First-principles data

DFT-PBEsol predicts that CoPd7 [No. 225] (remark: doubtful) has an average DOS within approximately ±0.2 eV of the Fermi level of 1.698 states/eV per atom.
DFT-PBEsol predicts that CdIn2LaZn [No. 107] has an average DOS within approximately ±0.2 eV of the Fermi level of 0.270 states/eV per atom, a Hill-averaged shear modulus GH of 36.45 GPa, an E_Hill of 92.50 GPa, a C11 of 103.2 GPa, a C12 of 41.28 GPa and a C13 of 51.21 GPa.